First-principles data

At the HSE06 on r2SCAN geometries level, a Ga atom (neighbours O at 1.81, 1.84, 1.89, 2.01 and 2.34 Å; nearest metal Zn at 2.86 Å; 4.71 Å from the defect) at an O vacancy (charge +1; the missing O was bonded to 2 Ga and 1 Zn; nearest metals Ga at 1.4 Å, Ga at 1.8 Å, Zn at 2.6 Å, Ga at 3.5 Å and Zn at 3.6 Å) in amorphous Ga-Zn oxide (Ga:Zn = 2:1) (remark: not checked against measurements; a learned potential made the glass; this method's Ga and In couplings were 30 to 70% too small in two measured radicals; the isotropic part lacks core polarization; this form is never the stable one in HSE06) shows an A_iso(⁶⁹Ga) of 62.1 MHz, a principal value of A(⁶⁹Ga) with the smallest magnitude of 58.7 MHz, a ⁶⁹Ga hyperfine principal value (intermediate in magnitude) of 58.8 MHz and a ⁶⁹Ga hyperfine principal value (largest in magnitude) of 68.7 MHz.
According to r2SCAN+rVV10, the reaction SiH3Cl → SiH3* + Cl* on clean Si(100)-p(2×2) with buckled dimers (1.18 nm² surface unit cell) has a Si-Si separation at the saddle point (bond formed in the reaction) of 2.92 Å, a d_TS(Cl–Si) of the bond formed in the reaction of 2.32 Å, a d_TS(Si–Cl) of the bond cleaved in the reaction of 2.23 Å, a lower bound on the imaginary frequency along the reaction coordinate at the transition state of 126 1/cm and a ZPE correction to the transition-state energy, relative to the separated reactants of 0.01 eV.
According to RPBE on rescaled rev-vdW-DF2 geometries, atomic nitrogen incorporated interstitially just below the (0001)-oriented Ru surface (N areal density 1.7 nm⁻², energetically preferred site between 2.15 and 4.3 Å deep) (remark: the same calculation in rev-vdW-DF2 missed its lab check on pure metals) has a nitrogen absorption energy (gas reference: NH3 minus 3/2 H2, negative for exothermic uptake) of 3.14 eV and a relative energy (on-surface nitrogen taken as zero) of 3.14 eV.
At the r2SCAN+rVV10 level, one He atom in non-crystalline silicon oxycarbide containing 9 atom % C but no H (simulation cell Si42C10O64) (one amorphous cell, at its Si12C1O11 ring bottleneck, nearest atom 2.86 Å from the center in the gas-free matrix, minimum penetrant–matrix distance He–O 2.87 Å) (remark: the glass is a bond-switching model; the top is approximate, as no saddle converged) shows a length of the diffusive jump over the energy barrier of 4.0 Å, a largest shift in position of a glass atom from before to after the hop of 0.0 Å, a migration energy E_m for that individual jump from its shallower side, computed with coarser settings of 0.01 eV and a migration energy E_m for that individual jump from its deeper side, computed with coarser settings of 0.02 eV.
According to DFT (r2SCAN), Zn at the Σ5 (310)[001] symmetric tilt grain boundary in fcc Rh (most stable site, one solute atom per 0.91 nm²) has a distance from the Zn solute to the nearest Rh atom of 2.45 Å, a Bader partial charge of the Zn impurity atom of 0.47 e and a Voronoi volume of the Zn solute of 14.1 Å3.
At the transition-state theory on rev-vdW-DF2//r2SCAN+rVV10 level, the reaction O-H* + Si2H6 → O-SiH3* + SiH4 on amorphous SiO2 with 4.1×10¹⁴ OH/cm² (surface cell area 1.45 nm², p = 10 Pa) (remark: this method missed its lab check on sticking probabilities; a higher saddle may lie on the way; an unconfirmed saddle; one patch of a glass that a learned potential made; the slab has a lower form; with estimated vibrations) shows a log10(r_net / s⁻¹) per site at 150 °C, competing reactions neglected of -15.4, a log10(r_net / s⁻¹) per site at 250 °C, competing reactions neglected of -12.4, a log10(r_net / s⁻¹) per site at 350 °C, competing reactions neglected of -10.3 and a log10(r_net / s⁻¹) per site at 450 °C, competing reactions neglected of -8.8.
At the B3LYP-D4/C-PCM with no outer waters level, [Co(NCS)(H2O)5]+ (solvent: water) (octahedral, quartet, ligand bound by 1 N; ligand, in any protonation state: thiocyanate) shows an O–H bond length for the most positively charged H of 0.971 Å, a ZPE correction of 347.2 kJ/mol and a CN of Co of 6.
According to HSE06 on r2SCAN+rVV10 geometries, a freestanding (001)-oriented HfO2 thin film 6 cation layers thick, cut from the ferroelectric orthorhombic Pca2_1 phase (26 Å² surface cell with NH occupying 2 of the O sites on each side, polar along [001], faces identified by polarization as cut) (remark: not checked against measurements) has an E_rel of the parent crystal (reference: bulk monoclinic P21/c) of 72.4 meV per cation.
According to DFT (r2SCAN), He trapped at a vacancy of Ni in Ni1 Si1 (space group Pnma) (He adjacent to 6 Si and 4 Ni) has an energy quantum of the softest of the three localised helium vibrations with the host held fixed of 64 meV, an intermediate ħω of the three localized He modes in a rigid host lattice of 66 meV and a highest He vibrational frequency ħω in the rigid-lattice approximation of 83 meV.
At the HSE06 on r2SCAN+rVV10 geometries level, the polar Pca2₁ phase of ZrO2 with 6.25 cat.% Ce ((001) layer under equibiaxial strain of +1%, one Zr30Ce2O64 special quasi-random cell, domain-wall-free polarization reversal through the tetragonal phase) shows a computed energy gap (at the transition state) of 4.1 eV.
According to DFT (r2SCAN), amorphous InGaZnO with metal composition In:Ga:Zn = 3:2:1 in atomic ratio (remark: a learned potential made the glass) has an average length of In-O bonds of 2.184 Å, an average length of Ga-O bonds of 1.897 Å, an average length of Zn-O bonds of 2.026 Å, an average coordination number of In of 5.57, an average coordination number of Ga of 4.39 and an average coordination number of Zn of 4.35.
According to HSE06 on r2SCAN geometries, a Zn atom (bonded to 4 O at 1.95 to 2.07 Å) in In-Ga-Zn oxide (amorphous, 1:3:6 metal atomic ratio) (non-defective cell, melt-quench realization 3) (remark: such values missed their lab check; a learned potential made the glass) has a ⁶⁷Zn quadrupole coupling C_Q (eQV_zz/h) of 28.1 MHz.
According to DFT (r2SCAN), an O atom (bonded to 1 In and 2 Ga; 3.92 Å from the defect) at interstitial H (charge +1; as a hydroxyl; nearest metals Ga at 2.4 Å, Ga at 2.5 Å, Ga at 2.8 Å, Ga at 2.8 Å and In at 3.2 Å) in In-Ga-Zn oxide (amorphous, 2:3:1 metal atomic ratio) (remark: such values missed their lab check; a learned potential made the glass) has a nuclear quadrupole coupling constant C_Q of ¹⁷O of 4.85 MHz and an EFG tensor asymmetry of 0.83.
According to rev-vdW-DF2, AbA CaC AbA CaC AbA-stacked 5-layer WSe2 (registry given bottom first, anions in caps) (remark: not checked against measurements) has an electrostatic potential offset of layer 2 relative to layer 1 (averaged over each layer's atoms, layers labelled from the bottom) of 60.7 mV, an electrostatic potential offset of layer 3 relative to layer 2 (averaged over each layer's atoms, layers labelled from the bottom) of -50.0 mV, an electrostatic potential offset of layer 4 relative to layer 3 (averaged over each layer's atoms, layers labelled from the bottom) of 50.0 mV and an electrostatic potential offset of layer 5 relative to layer 4 (averaged over each layer's atoms, layers labelled from the bottom) of -60.7 mV.
According to hybrid DFT (HSE06), chlorine incorporated in place of oxygen in an amorphous In-Ga-O network (In-to-Ga ratio of 3 to 1) (O site with original O–In bond lengths of 2.15, 2.16, 2.17 and 2.21 Å, E_F at the CBM, referenced to ½Cl2 and ½O2) (remark: a learned potential made the glass; not checked against measurements; one site in one model) has an E^f (q = +1) of 2.59 eV.
At the rev-vdW-DF2//r2SCAN+rVV10 level, the reaction Si2Cl6 → Si(SiCl3)Cl2* + Cl* at a full inhibitor layer of butanethiol (bound by BuSH → C4H9* + S* + ½ H2; 2.7 per nm²) on bare tungsten(110) (1.48 nm² surface unit cell) (remark: not checked against measurements; from a constrained structure, not a true saddle; the true top may be higher) shows a transition-state energy referenced to the reactants at infinite separation of -0.06 eV, an activation barrier from the adsorbed state of 0.55 eV and a ΔE‡ shift of the TS level by the inhibitor (inhibited − uninhibited, best site on each) of 0.51 eV.